First-principles data

[r2SCAN] PrRuGe (space group P4/nmm): volume = 21.6 Å³/atom
[r2SCAN+rVV10] Ra3Ir4Sn4 (space group I-43m): formation energy = -0.42 eV/atom
[HSE06 momentum matrix elements and transition energies] C in Al22Ga9In5N36: radiative electron capture coefficient = 0.257 10⁻¹³ cm³/s
[r2SCAN] lithium aluminum oxide (space group P6_3mc): density = 3.38 g/cm³, cohesive energy = 5.64 eV/atom [measured: LiAlO2 (γ, P41212): density = 2.56 g/cm³ (theoretical density)]